Sc₆O₅ (space group No. 12), fluorine at the oxygen position (F_O) (site 3 of 3), 1 in every 15 substituted by OFR2 (remark: doubtful: it includes the strain energy of another functional's geometry) => substitution energy 2.27 eV
Bi₃GaO₆ (space group No. 14), nitrogen at the oxygen position (N_O) (site 2 of 3), 1 in every 24 substituted by SevenNet-l3i5 (machine-learned potential) => substitution energy 3.90 eV
Ca₅Sn₃H (space group No. 69), strontium at the calcium position (Sr_Ca) (4-fold site), 1 in every 20 substituted by PET-OMat-S (machine-learned potential) => substitution energy 0.23 eV
HfWSi (space group No. 62), zinc at the silicon position (Zn_Si), 1 in every 8 substituted by PET-OMat-S (machine-learned potential) => substitution energy 1.74 eV
ScNi₄As₂ (space group No. 136), yttrium at the scandium position (Y_Sc), 1 in every 4 substituted by LDA (remark: doubtful: it includes the strain energy of another functional's geometry) => substitution energy -0.26 eV
CdInSbTe (space group No. 160), bismuth at the antimony position (Bi_Sb), 1 in every 7 substituted by HSE06 (remark: doubtful: it includes the strain energy of another functional's geometry) => substitution energy 0.35 eV
Ca₃Pd₉B₂Sn (space group No. 164), zirconium at the calcium position (Zr_Ca) (12-fold site), 1 in every 6 substituted by WC (remark: doubtful: it includes the strain energy of another functional's geometry) => substitution energy -0.05 eV
LiZrPdAl (space group No. 216), hafnium at the zirconium position (Hf_Zr), 1 in every 8 substituted by PET-OMat-S (machine-learned potential) => substitution energy 0.13 eV
molybdenum diphosphide (space group No. 36), aluminum at the molybdenum position (Al_Mo), 1 in every 12 substituted by SevenNet-l3i5 (machine-learned potential) => substitution energy 1.49 eV
B2 PdAl (space group Pm-3m), Ni substituting for Pd, 1 in 16 by LDA (remark: doubtful: it includes the strain energy of another functional's geometry) => substitution energy 0.56 eV
Pt₃NiAl₅ (space group No. 156), gallium at the aluminum position (Ga_Al) (site 4 of 5), 1 in every 20 substituted by HSE06 (remark: doubtful: it includes the strain energy of another functional's geometry) => substitution energy 0.48 eV
In₅GaSe₃S₃ (space group No. 156), lead at the gallium position (Pb_Ga), 1 in every 4 substituted by rVV10 => substitution energy 1.27 eV